ZrGe (Pnma): calculated and measured properties

Band gap: measured: 0 eV (metallic, no gap) | calculated: SCAN 0.00 eV; r²SCAN 0.00 eV; WC 0.00 eV; DFT-LDA 0.00 eV; HSE03 0.00 eV; optB86b-vdW 0.00 eV; HISS+SOC 0.00 eV; GGA-PBE 0.00 eV; MS-PBEl 0.00 eV; HSE 0.00 eV; GGA-PBEsol 0.00 eV; r²SCAN+D3(BJ) 0.00 eV; rMS-RPBEl 0.00 eV; optB88-vdW 0.00 eV
Resistivity at 300 K: measured: 61.8 μΩ cm (298 K) | calculated: GGA-PBEsol 24.01 μΩ cm; r²SCAN 26.82 μΩ cm; phonons alone in r²SCAN, at 300 K 26.78 μΩ cm